First-principles data

Q: What does r2SCAN meta-GGA give for Bi1 O3 Zn1 (0001) [R3, rhombohedral] (remark: may be polar)?
A: The surface formation energy is 0.56 J/m².

Q: What does r2SCAN meta-GGA give for Co2 Fe1 Si3 (301) [P212121, orthorhombic]?
A: The surface formation energy is 2.07 J/m².

Q: What does r2SCAN meta-GGA give for F6 Ga1 Lu1 (10-14) [R-3, rhombohedral]?
A: The surface formation energy is 0.93 J/m².

Q: What does r2SCAN meta-GGA give for Nb3 S4 Si1 Ti1 (100) [I4/mcm, tetragonal]?
A: The surface formation energy is 0.00 J/m².

Task: estimate the r2SCAN meta-GGA result for cubic antiperovskite Ni3CuN (210).
Answer: surface formation energy 2.03 J/m²

Task: estimate the r2SCAN+rVV10 result for Pt2 Sc2 Sn1 Te1 (110) [P-4m2, tetragonal].
Answer: surface formation energy 1.55 J/m²

Q: What does r2SCAN meta-GGA give for B2 Dy1 Rh2 (001) [I4/mmm, tetragonal] (another cut)?
A: The surface formation energy is 1.84 J/m².

Task: estimate the r2SCAN meta-GGA result for Mn2 Si1 Ti1 (331) [Fm-3m, cubic].
Answer: surface formation energy 2.10 J/m²

Task: estimate the r2SCAN meta-GGA result for the (120) surface of Be3WN4 [Pmn21].
Answer: surface formation energy 1.09 J/m²

Q: What does r2SCAN meta-GGA give for Al1 Co3 Zr2 (10-12) [P63/mmc, hexagonal]?
A: The surface formation energy is 2.01 J/m².

Q: What does r2SCAN meta-GGA give for Ge3 W5 (101) [I4/mcm, tetragonal]?
A: The surface formation energy is 1.56 J/m².

Task: estimate the r2SCAN meta-GGA result for Ni1 Rh3 (111) [Pm-3m, cubic].
Answer: surface formation energy 2.07 J/m²

Q: What does DFT-LDA give for orthorhombic magnesium silicon nitride (210) [Pna21, orthorhombic] (remark: may be polar)?
A: The surface formation energy is 2.42 J/m².

Q: What does r2SCAN+rVV10 give for Bi1 Lu1 Na2 Te4 (001) [P2/m, monoclinic]?
A: The surface formation energy is 0.45 J/m².

Q: What does r2SCAN meta-GGA give for Hf1 Ni2 Zr2 (130) [Pnnm, orthorhombic] (no spin)?
A: The surface formation energy is 1.96 J/m².

Q: What does r2SCAN meta-GGA give for the (001) surface of Zn2PH2F3 [Pmmn]?
A: The surface formation energy is 0.07 J/m².

Q: What does r2SCAN+rVV10 give for Cd1 Te3 (10-11) [P-3m1, trigonal] (remark: perhaps lowered by a distortion)?
A: The surface formation energy is 0.10 J/m².

Task: estimate the r2SCAN+rVV10 result for Bi3 Mn2 S7 Sb1 Se1 (10-3) [P21/m, monoclinic].
Answer: surface formation energy 0.52 J/m²

Task: estimate the r2SCAN+U result for O6 Rh2 W1 (100) [P42/mnm, tetragonal].
Answer: surface formation energy 1.64 J/m²

Task: estimate the r2SCAN meta-GGA result for As1 Cu11 (0001) [P-3m1, trigonal].
Answer: surface formation energy 1.15 J/m²

Q: What does r2SCAN meta-GGA give for Os1 Re3 Sc2 (10-10) [P63/mmc, hexagonal]?
A: The surface formation energy is 2.58 J/m².

Q: What does r2SCAN meta-GGA give for the (110) surface of Li3PSe4 (lithium tetraselenophosphate) [Pmn21, orthorhombic]?
A: The surface formation energy is 0.21 J/m².

Task: estimate the r2SCAN meta-GGA result for the (110) surface of Lu3Mg2GaHf2O12 [I41/acd].
Answer: surface formation energy 1.94 J/m²

Task: estimate the r2SCAN meta-GGA result for B2 Ir5 Mg2 Zn1 (100) [P4/mbm, tetragonal].
Answer: surface formation energy 2.22 J/m²